First-principles data

- CH3CH2CH2CH2 adsorbed on Ni/Si-terminated NiSi(010) (axes b < a < c): r²SCAN+rVV10//rev-vdW-DF2 (remark: the same calculation in rev-vdW-DF2 missed its lab check) formation energy (against CH4(g) and H2(g)) 1.53 eV
- wurtzite AlN, vanadium substituting for aluminum, defects of charge +2 at 1 × 10²⁰ cm⁻³, no scattering by free electrons or holes: HSE06 (partly with r²SCAN force constants) + T-matrix and Boltzmann transport (remark: the same calculation in r2SCAN missed its lab check on dopants that give free carriers) mean phonon-defect scattering rate from the mass change alone (2 THz) 0.10 ns⁻¹, mean phonon-defect scattering rate from the mass change alone (3 THz) 0.59 ns⁻¹, mean phonon-defect scattering rate from the mass change alone (4 THz) 2.4 ns⁻¹, mean phonon-defect scattering rate from the mass change alone (6 THz) 32 ns⁻¹, mean phonon-defect scattering rate from the mass change alone (8 THz) 46 ns⁻¹, mean phonon-defect scattering rate from the mass change alone (12 THz) 36 ns⁻¹
- a-In–Ga–Zn–O with cation ratio In:Ga:Zn = 1:3:6, Zn atom (bonded to 4 O; 2.51 Å from the defect) at interstitial H (charge +1; as a hydroxyl; nearest metals Zn at 2.5 Å, Zn at 2.5 Å, In at 2.7 Å, Ga at 2.9 Å and Zn at 3.0 Å): DFT (r2SCAN) (remark: such values missed their lab check; a learned potential made the glass; the structure isn't a minimum in HSE06) quadrupole coupling C_Q of ⁶⁷Zn 30.6 MHz, field-gradient asymmetry η 0.62
- O vacancy near the amorphous Al2O3/amorphous InGaZnO4 interface, 2.0 Å into the amorphous Al2O3 from interface 2, total charge +2, reaction: H in the O vacancy + H on a nearby anion → the vacancy + H2: r²SCAN + harmonic transition-state theory (remark: one path at one site in one model; may include a change elsewhere in the stack; an end point may not be fully relaxed; the reactants have a lower arrangement; only H's modes are counted, with one too many at the saddle; no tunnelling; not checked against measurements) kinetic isotope effect on the forward rate, hydrogen over deuterium (at 125 °C) 1.4, kinetic isotope effect on the forward rate, hydrogen over deuterium (at 400 °C) 1.1
- 4H-SiC, phosphorus–vacancy pair moving on the silicon sublattice, path: the lowest for long-range travel within one plane, charge +1: hybrid DFT (HSE06) (remark: a change of spin could lower the barrier; a rival form or path lies close; not checked against measurements) lowest principal value of the saddle's elastic dipole less the ground state's orientation average (positive if it expands the crystal) 2.3 eV, middle principal value of the saddle's elastic dipole less the ground state's orientation average (positive if it expands the crystal) 21.3 eV, highest principal value of the saddle's elastic dipole less the ground state's orientation average (positive if it expands the crystal) 30.7 eV
- gas-phase ion-pair formation e⁻ + CH2=C=O → CHCO⁺ + H⁻ + e⁻, parent molecule: ketene: CCSD(T)//ωB97X-D3(BJ) (remark: not checked against measurements) thermochemical threshold energy at 0 K 13.72 eV
- clean (0001) facet of Ru, tricarbonyl(trimethylenemethane)ruthenium adsorbed on a full inhibitor layer of methanesulfonic acid (bound by MeSO3H → CH3SO3* + ½ H2; 5.7 per nm²), less one molecule per cell,, 1.57 nm² supercell: rev-vdW-DF2//r²SCAN+rVV10 (remark: not checked against measurements) molecular adsorption energy (negative if bound) -0.55 eV
- polar Pca2₁ ZrO2 containing Al on 18.8% of cation sites together with compensating O-site vacancies on 4.69% of O sites, mechanically free, single Zr26Al6O61 SQS, monodomain, long axis as 1, polarization as 3, sign of P taken from the fluorite reference: r²SCAN+rVV10 (remark: not checked against measurements; the polar phase is strongly distorted) piezoelectric constant e31 -0.08 C/m², piezoelectric constant e32 -0.99 C/m², piezoelectric constant e15 0.07 C/m², piezoelectric constant e24 1.17 C/m²
- substitutional defect Al_Mo in an unsupported 2H-MoTe2 sheet one monolayer thick: r²SCAN+rVV10 (remark: not checked against measurements) formation energy when neutral (from fcc Al and bcc Mo) 2.16 eV
- SiO2(101) (α-cristobalite, 4.9 Si–CH3 nm⁻²), surface O atom (bonded to 2 Si, and to Al of the adsorbate; 1.5 Å below the adsorbate-free surface's top heavy atom) beside intact adsorbed AlMe2Cl, adsorbed at an areal density of 0.61/nm²: r²SCAN on r²SCAN+rVV10 geometries Bader charge of O (ground state) -1.67 e, Bader charge of O (with the core hole, counting its charge) -0.96 e
- [Ru(H2O)6]2+ = [Ru(OH)(H2O)5]+ + H+ (aqueous): PBE0-D3(BJ)/SMD//B3LYP-D4 with no outer waters and a literature proton hydration energy (remark: the same calculation in ωB97M-V/SMD missed its lab check; the method's mean absolute error on like measurements is 4.1 log units) pKa at 25 °C 10.9
- gas-phase ion-pair formation e⁻ + YMeCl2 → YCl2⁺ + CH3⁻ + e⁻: r²SCAN-D4//ωB97X-D3(BJ) (remark: not checked against measurements) thermochemical threshold energy at 0 K 9.37 eV
- conversion of surface-bound Zn(C2H5) and WCl5 into surface-bound Zn(C2H5)Cl and WCl4 on W(110): harmonic transition-state theory on r²SCAN+rVV10//rev-vdW-DF2 (remark: the same calculation in rev-vdW-DF2 missed its lab check on barriers; close to its periodic image, so may depend on the cell's size; only an estimate, as no saddle converged; a reactant or product has no intact minimum) log10 of the forward rate constant in s⁻¹ (200 °C, per site at unit coverages) 6.2, log10 of the forward rate constant in s⁻¹ (300 °C, per site at unit coverages) 7.2, log10 of the forward rate constant in s⁻¹ (400 °C, per site at unit coverages) 7.9
- TaP (space group I41md), free-standing [100] nanowire (d = 0.98 nm), 16 atoms/cell, cell formula Ta8P8: DFT (r2SCAN) (remark: not checked against measurements; magnetic here, unlike the bulk, perhaps spuriously) excess energy over the bulk crystal (0 K) 0.978 eV/atom, excess energy per nominal surface area (0 K) 2.44 J/m²
- monoclinic HfO2 (space group P21/c), pair made of carbon substituting for oxygen and fluorine substituting for oxygen, charge +2, spin 1/2, on the O site with 3 Hf at a mean 2.08 Å and the O site with 3 Hf at a mean 2.08 Å, about C1 symmetry, nucleus: Hf with 7 O at 2.03 to 2.23 Å, 3.14 Å from the atom with the most spin: DD-PBE0 on HSE06 geometries (remark: the isotropic part lacks core polarization) isotropic ¹⁷⁷Hf hyperfine coupling a 28.5 MHz, axial ¹⁷⁷Hf hyperfine coupling b (A∥ = a + 2b) 2.01 MHz
- amorphous In-Zn oxide (In:Zn = 1:3), Zn atom (bonded to 4 O; to 5 O without the defect; 2.62 Å from the defect) at interstitial H (charge -1; as a hydroxyl; nearest metals Zn at 2.2 Å, In at 2.4 Å, Zn at 2.5 Å, In at 2.6 Å and Zn at 2.6 Å): HSE06 on r²SCAN geometries (remark: such values missed their lab check; a learned potential made the glass; it may ionize in a larger cell; metals trap two of the electrons, and in HSE06 such forms are almost never as stable as charge +1; includes a lasting rearrangement of the glass) quadrupole coupling C_Q of ⁶⁷Zn -11.3 MHz